Calculations on PtB2O4 (space group No. 15) with hybrid DFT (HSE06) yield a theoretical E_g of 0.9 eV. Calculations on ZnLaAs (space group No. 194) with hybrid DFT (HSE06) yield an E_f of -1.0 eV per atom.